DFT results

crystal & space group & case & method & remark & result \\
\hline
elemental rhodium & Fm-3m & oxygen displaced off-center from the rhodium lattice site & RPBE + defect scattering theory & - & residual resistivity in the dilute limit 3.93 μΩ cm per at.% \\
aluminium nitride & P6$_3$mc & ordered alloy formed by replacing 1 out of every 6 Al atoms with B, wurtzite, charge-neutral Al$_5$BN$_6$ supercell, space group P31m, uniaxial tension along [0001], other stress components relaxed & DFT (r2SCAN) & - & volume change (at 8.8% tensile strain) 6.1 % \\
α-cristobalite SiO$_2$ (101) with silanol number α$_{OH}$ = 4.9 nm⁻² (single silanols) & - & C atom (in C7H9O2Si; bonded to 2 C and Si) of the adsorbed product of the step O-SiPh(OMe)2* + H2O → O-SiPh(OH)(OMe)* + MeOH (earlier: SiPh(OMe)3 binds at O-H and loses OMe as MeOH), coverage 0.61 × 10¹⁴ cm⁻² & r2SCAN+rVV10 & the product may have lower forms & bond length C-C 1.40 Å; bond length C-Si 1.84 Å; height above the adsorbate-free surface's top heavy atom 2.2 Å \\
beta-Ga2O3 & C2/m & vacancy of Ga next to interstitial H, charge -1, spin 1/2, on the Ga site with 4 O at a mean 1.84 Å, about Cs symmetry, nucleus: O with 4 Ga at 1.87 to 2.09 Å, 2.74 Å from the atom with the most spin, mean of 2 alike & PBEsol on HSE06 geometries & - & isotropic ¹⁷O hyperfine coupling a -2.08 MHz; axial ¹⁷O hyperfine coupling b (A∥ = a + 2b) -7.09 MHz; quadrupole coupling eQVzz/h of ¹⁷O -2.19 MHz; net spin on the atom (in its Voronoi cell) 0.041 electrons \\